Simulation summary

r2SCAN run on Mg5ZnGe3O12 in P1 finished: mean atomic volume = 13.3 Å³ per atom
PET-MAD-S 1.6 (machine-learned potential) run on Ta2W9Mo in P-3m1 finished: mean atomic volume = 16.2 Å³ per atom
PBEsol run on Pd2In in C2/m finished: mean atomic volume = 16.1 Å³ per atom
r2SCAN run on Y3RuNi2 in P4/mmm finished: mean atomic volume = 19.3 Å³ per atom